[r2SCAN+D3(BJ)] In3GaTe2Se2 (space group R3m), +0.75% shear strain between [1-100] and [11-20]: avg. NN distance r_NN = 2.693 Å, min. Se–1NN distance = 2.568 Å, largest Se–ligand distance in the first coordination shell = 2.664 Å
[DFT-PBEsol] W2ZnO4 (space group Fd-3m, no. 227): average DOS within approximately ±0.4 eV of the Fermi level = 0.388 states/eV per atom
[DFT (LDA)] GaBrI2 (space group C2/m, no. 12), 4.5 GPa: V/N = 29.6 Å^3/atom
[DFT-PBEsol] Tl4AgBr3I2 (space group C2/m, no. 12), lattice fixed to that of Tl4InBr3I2: direction-averaged optical dielectric constant = 5.518, static refractive index n(0) averaged over directions = 2.349
[hybrid DFT (HSE06)] La4Ga4O4Se3S5 (space group Pm, no. 6): longitudinal sound velocity v_l (polycrystalline) = 4.764 km/s, speed of sound (shear waves, polycrystal) = 2.552 km/s, Debye temperature from elastic constants = 317.0 K
[DD-RSH-CAM] hexagonal zinc monosulfide, uniaxial strain ∥ [11-20]: -2.4%, transverse dimensions constant: theoretical minimum direct energy gap = 4.027 eV [lab value: unstrained ZnS (2H, P63mc): band gap = 3.91 eV (2 K, gap at Gamma)]
[hybrid DFT (HSE06)] Ca2Pb3O8 (space group C2/m), at 5 GPa: theoretical bandgap = 2.68 eV
[DFT (r2SCAN)] KY2F7 (space group Cmmm, no. 65): direction-averaged optical dielectric constant = 2.065, static refractive index n(0) averaged over directions = 1.437
[BLYP] VPt (space group Pm-3m): average DOS within approximately ±0.2 eV of the Fermi level = 1.738 states/eV per atom, largest local spin magnetic moment μ_spin = 1.832 Bohr magnetons
[DFT (r2SCAN)] CaYCuAg (space group F-43m, no. 216): ρ(300 K) = 17.5 uOhm cm
[B3PW91] aluminum orthoarsenate (space group F-43m, no. 216): theoretical minimum direct energy gap = 6.430 eV
[PBEsol+DMFT] Mg2TiGa (space group P4/mmm, no. 123): theoretical bandgap = 0.00 eV
[hybrid DFT (HSE06)] Ni2Sn (space group Fd-3m, no. 227): heat of formation = 0.04 eV atom⁻¹
[hybrid DFT (HSE06)] ordered CsSnP0.5Sb0.5 (space group P3m1, no. 156): crystal density = 4.823 g/cm3, avg. NN distance r_NN = 3.082 Å, lattice parameter a = 4.302 Å, lattice parameter c = 14.09 Å, mean distance between the Cs site and its first-shell neighbors = 3.983 Å
[PET-OMAD-S (machine-learned potential)] Cu2AuAg6Sn3 (space group C2/m, no. 12): heat of formation = 0.00 eV atom⁻¹
[DFT-PBEsol] LiAu2ZnAl (space group P3m1, no. 156), lattice fixed to that of MgAu2ZnAl: basal-plane ρ_e-ph at 300 K = 14.87 uOhm cm, c-axis electron-phonon resistivity at 300 K = 9.680 uOhm cm, λ_e-ph = 0.563, 300 K electron mean free path = 8.686 nm
[DFT (r2SCAN)] AlSb (space group Pa-3): theoretical bandgap = 0.34 eV [lab value: AlSb (phase not stated): band gap = 1.6 eV (indirect, conduction minimum at X)]
[DFT-PBEsol] MgHg2Zn3Te6 (space group P3m1, no. 156), -2.4% [0001] uniaxial strain: V/N = 30.6 Å^3/atom
[DFT (r2SCAN)] ordered Mg0.375Hg0.125Zn0.5Te (space group P3m1, no. 156): average electron effective mass = 0.12 m₀
[AM05] Sc3Sb (space group Pm-3n, no. 223): heat of formation = -0.50 eV atom⁻¹
[DFT (r2SCAN)] Na2Pb2Se3 (space group C2/m, no. 12): lowest optical phonon frequency at Γ (imaginary shown as negative) = 32.76 cm^-1, direction-averaged optical dielectric constant = 6.648, static refractive index n(0) averaged over directions = 2.578
[TASK] In2GaAlSb4 (space group Pmm2): average electron effective mass = 0.05 m₀
[DFT (LDA)] Mo3S3Se2Te (space group P3m1, no. 156): average DOS within approximately ±0.2 eV of the Fermi level = 0.420 states/eV per atom
[DFT-PBEsol] Zr2ScFe3Pt6 (space group C2/m): compression modulus = 213 GPa
[DFT (r2SCAN)] ordered Al2Ge0.5Si0.5O5 (space group Amm2, no. 38): lattice parameter a = 9.267 Å, length of lattice vector b = 3.553 Å, lattice parameter c = 9.257 Å, crystal density = 4.017 g/cm3, avg. NN distance r_NN = 1.800 Å
[rSCAN] CdZn3STe3 (space group Amm2): m_h* (harmonic average over directions) = 0.253 m₀
[MS2] InTiGa2 (space group P4/mmm, no. 123): average DOS within approximately ±0.2 eV of the Fermi level = 0.568 states/eV per atom, avg. Fermi velocity v_F = 5.461 10⁵ m/s
[DFT-PBEsol] LaZrPd2Sb2 (space group P-3m1, no. 164): V/N = 21.9 Å^3/atom
[DFT-PBEsol] Ce3P4 (space group R-3m, no. 166): compression modulus = 72 GPa
[DFT (r2SCAN)] Sn3Ge2C (space group I-4m2) (remark: without LO-TO splitting): top zone-centre optical mode = 448 cm^-1
[PET-OMat-S (machine-learned potential)] PdPtTe10 (space group P-1, no. 2): V/N = 29.9 Å^3/atom
[hybrid DFT (HSE06)] InAl2As2Sb (space group Pm, no. 6), lattice fixed to that of GaAl2As2Sb: lowest optical phonon frequency at Γ (imaginary shown as negative) = 25.38 cm^-1